Simulation summary

We ran r2SCAN on an O atom (bonded to 1 In, 1 Ga and 1 Zn; 2.96 Å from the defect) at an O vacancy holding one H (charge +1; as H on metal; the missing O was bonded to 1 In, 1 Ga and 1 Zn; nearest metals Ga at 1.8 Å, In at 2.0 Å, Zn at 2.8 Å, In at 3.4 Å and Zn at 3.7 Å) in amorphous mixed oxide of indium, gallium and zinc in the atomic proportions 5:1:6 (remark: such values missed their lab check; a learned potential made the glass) and found that its ¹⁷O quadrupolar coupling constant C_Q is 3.91 MHz and its EFG asymmetry parameter η is 0.45.